First-principles data

Q: What does r²SCAN give for the (100) surface of Ga2Ge2O7 in P21/c?
A: The ionization potential (IP) is 8.68 eV.

Task: estimate the r²SCAN result for a (100) slab of PrMnO4 in I41/amd (remark: 4f levels left out).
Answer: ionization potential (IP) 5.86 eV

Task: estimate the r²SCAN result for the (10-1) surface of Mg2Cd3TeS4 in P21.
Answer: ionization potential (IP) 6.36 eV

Task: estimate the r²SCAN result for a (011) slab of NaSCN in Pnma.
Answer: ionization potential (IP) 6.16 eV

Q: What does r²SCAN give for a (010) slab of Ag2MgGeO4 in Pc?
A: The ionization potential (IP) is 5.39 eV.

Q: What does r²SCAN give for a (11-1) slab of ThCN in C2/m?
A: The ionization potential (IP) is 4.54 eV.

Q: What does r²SCAN give for a (101) slab of Cd2Ge2As3N in C2?
A: The ionization potential (IP) is 5.20 eV.

Q: What does r²SCAN give for a (001) slab of Si2C6H18S in C2/c?
A: The ionization potential (IP) is 5.93 eV.

Q: What does r2SCAN+rVV10 give for a (0001) slab of SbSiSe3 in R-3?
A: The ionization potential (IP) is 5.40 eV.

Task: estimate the r2SCAN+rVV10 result for a (010) slab of dittmarite-type KMgPO4·H2O.
Answer: ionization potential (IP) 4.89 eV

Q: What does r²SCAN give for the (010) surface of AlTiNbO6 in Pc?
A: The ionization potential (IP) is 7.97 eV.

Task: estimate the r²SCAN result for a (10-11) slab of CaMg2Sb2 in P-3m1.
Answer: ionization potential (IP) 4.04 eV

Task: estimate the r2SCAN+rVV10 result for a (001) slab of EuHfF7 in P21.
Answer: ionization potential (IP) 9.46 eV

Task: estimate the r²SCAN result for a (110) slab of La3AlS6 in Cmc21.
Answer: ionization potential (IP) 5.14 eV

Task: estimate the r²SCAN result for the (10-10) surface of LiFeAlH6 in P63 (no spin).
Answer: ionization potential (IP) 3.93 eV

Q: What does r²SCAN give for a (10-10) slab of Mg3BN3 in P63/mmc?
A: The ionization potential (IP) is 3.78 eV.

Q: What does r2SCAN+rVV10 give for a (001) slab of BaLu2O4 in Pnma?
A: The ionization potential (IP) is 4.62 eV.

Task: estimate the r²SCAN result for a (100) slab of wakefieldite (YVO4).
Answer: ionization potential (IP) 7.57 eV

Q: What does r²SCAN give for the (321) surface of KBr in Pm-3m?
A: The ionization potential (IP) is 5.88 eV.
Experiment gives KBr (Fm-3m) an ionisation energy of 8.37 eV (photoelectric threshold).

Q: What does r²SCAN give for a (0001) slab of hexagonal Y2O3 in P-3m1?
A: The ionization potential (IP) is 6.58 eV.

Task: estimate the r²SCAN result for a (100) slab of ordered Mg0.25Zn0.75O in I4/mmm.
Answer: ionization potential (IP) 4.94 eV

Task: estimate the r2SCAN+rVV10 result for a (11-20) slab of ordered CdTe0.8Se0.2 in P3m1.
Answer: ionization potential (IP) 5.63 eV

Task: estimate the r2SCAN+rVV10 result for a (110) slab of chalcopyrite CuBS2.
Answer: ionization potential (IP) 5.57 eV

Task: estimate the r²SCAN result for a (100) slab of cubic TiS2.
Answer: ionization potential (IP) 6.04 eV

Q: What does r2SCAN+rVV10 give for a (001) slab of AgGa(SeO4)2 in C2/m?
A: The ionization potential (IP) is 6.15 eV.

Task: estimate the r2SCAN+rVV10 result for a (010) slab of InAsS3 in Cmc21.
Answer: ionization potential (IP) 6.02 eV

Q: What does r²SCAN give for a (010) slab of CaLaNiFeO6 in Pc?
A: The ionization potential (IP) is 5.76 eV.

Task: estimate the r2SCAN+rVV10 result for a (001) slab of Hg3BeTe4 in I-42m.
Answer: ionization potential (IP) 5.09 eV

Task: estimate the r2SCAN+rVV10 result for a (110) slab of B3 BeTe.
Answer: ionization potential (IP) 5.48 eV

Task: estimate the r²SCAN result for a (0001) slab of SrAl2Sb2O7 in R-3.
Answer: ionization potential (IP) 5.14 eV

Task: estimate the r2SCAN+rVV10 result for a (010) slab of Pb4Ti2Sb2O13 in Imm2.
Answer: ionization potential (IP) 6.17 eV

Task: estimate the r2SCAN+rVV10 result for a (112) slab of ordered AlAs0.5P0.5 in P-4m2.
Answer: ionization potential (IP) 5.77 eV